Mo(110) with adsorbed cyclo-C(CHCH)CHCHCHCHCH / rev-vdW-DF2 / minimum adsorbate–surface C–Mo distance: 2.21 Å / longest C-C bond length in the adsorbate: 1.49 Å